{"formula": "gaseous CF2I", "case": "name: difluoroiodomethyl radical", "xc": "G0W0@ωB97X-D3(BJ)//ωB97X-D3(BJ)", "remark": "not checked against measurements", "binding energy of occupied level 13 (counted from the highest, with levels of like energy grouped) [eV]": 23.5, "binding energy of occupied level 14 (counted from the highest, with levels of like energy grouped) [eV]": 23.9, "binding energy of occupied level 15 (counted from the highest, with levels of like energy grouped) [eV]": 38.5, "binding energy of occupied level 16 (counted from the highest, with levels of like energy grouped) [eV]": 40.3}
{"formula": "Pt(111), with a quarter layer of O in fcc hollows (2×2)", "case": "C atom (in C5H4N; bonded to H and 2 C; 3.7 Å above the adsorbate-free surface's top heavy atom) of reacted pyridine (split into C5H4N (on O and Pt) and H (on Pt)), coverage 0.94 per nm²", "xc": "r2SCAN ΔSCF on r2SCAN+rVV10 geometries", "remark": "not checked against measurements; other products may be lower", "core-level C 1s binding-energy shift (relative to C bonded to H and 2 C in gaseous pyridine, 1.39 and 1.39 Å from its heavy neighbours, after adding the adsorbate-free surface's work function) [eV]": -0.83, "initial-state part of the C 1s shift (relative to C bonded to H and 2 C in gaseous pyridine, 1.39 and 1.39 Å from its heavy neighbours, after adding the adsorbate-free surface's work function) [eV]": 1.19, "final-state (screening) part of the C 1s shift (relative to C bonded to H and 2 C in gaseous pyridine, 1.39 and 1.39 Å from its heavy neighbours, after adding the adsorbate-free surface's work function) [eV]": -2.02}
{"formula": "CO2* → CO* + O* on Ir(211) precovered with 5.5 O/nm²", "case": "1.09 nm² cell", "xc": "harmonic transition-state theory on rev-vdW-DF2", "remark": "this method missed its lab check on clean surfaces' barriers", "log10 of the forward rate constant in s⁻¹ (200 °C)": 2.2, "log10 of the forward rate constant in s⁻¹ (300 °C)": 3.7, "log10 of the forward rate constant in s⁻¹ (400 °C)": 4.7, "log10 of the backward rate constant in s⁻¹ (300 °C, per site at unit coverages)": 5.0, "log10 of the reaction probability per collision from the gas (300 °C, if the layer doesn't block it)": -8.3}
{"formula": "amorphous In-Ga-Zn oxide (In:Ga:Zn = 5:1:6)", "case": "In atom (neighbours O at 2.08, 2.08, 2.11, 2.12 and 2.25 Å; nearest metal Zn at 3.07 Å; 2.55 Å from the defect) at interstitial H (charge +1; as a hydroxyl; nearest metals In at 2.5 Å, In at 2.6 Å, In at 2.7 Å, Ga at 2.7 Å and Zn at 3.0 Å)", "xc": "HSE06 on r2SCAN geometries", "remark": "such values missed their lab check, which had only other elements; a learned potential made the glass", "quadrupole coupling C_Q of ¹¹⁵In [MHz]": 178, "field-gradient asymmetry η": 0.84}